DFT results

crystal & case & theory & remark & full width at half maximum of the emission band at 0 K for hole capture at charge +3 [eV] \\
\hline
baddeleyite-type HfO$_2$ & point defect $\mathrm{C_{O}}$, oxygen site having 3 hafnium neighbours, mean distance 2.08 Å, excess of spin-up over spin-down worth 0 μB at charge +4 and 1 μB at charge +3, charge +3 relaxed to a metastable form & hybrid DFT (HSE06) & it has rearranged away from the named sites; the host also self-traps holes; such values missed their lab check & 0.63 \\